Computed values

With PBEsol, we obtain for VFeF$_6$ (R$\bar{3}$) (+2% biaxial strain in the (0001) plane, other dimensions held) a total magnetic moment per atom of 0.38 μB per atom.
With HLE17, we obtain for SrMgSbH (P3m1) a m$_e$* of 0.32 m0.
Calculations on KN$_3$ (R$\bar{3}$m) with BLYP+D3(BJ) yield a directionally averaged hole effective mass (harmonic mean) of 1.971 m0, an elastic constant C$_{11}$ of 22.43 GPa, an elastic constant C$_{12}$ of 15.27 GPa, an elastic constant C$_{13}$ of 23.41 GPa and an elastic constant C$_{33}$ of 61.31 GPa.
Calculations on ordered SnP$_{0.5}$As$_{0.5}$ (R3m) with M06-HF yield a computed band gap E$_g$ of 5.37 eV.